Simulation summary

formula & case & method & remark & result \\
\hline
the transition state of the gas-phase oxidative addition Pt(CH3)2(cod) + SiH2Cl2 → Pt(SiH2Cl)(CH3)2(cod)Cl & singlet path; cod: 1,5-cyclooctadiene & ωB97X-D3(BJ) & - & abs(ν$_{imag}$) 72 cm⁻¹; net charge of the first reactant fragment from Hirshfeld population analysis 0.24 e \\
PtF$_6$/PtSi(011) (b < a < c setting, Si-terminated) with 5.1 F/nm² preadsorbed & A = 1.58 nm² & RPBE//rev-vdW-DF2 & the same calculation in rev-vdW-DF2 missed its lab check on clean surfaces; the surface itself rearranges; an adsorbed state may be short-lived; it may split as it lands & adsorption energy relative to that on the clean surface (positive = destabilized) 2.87 eV \\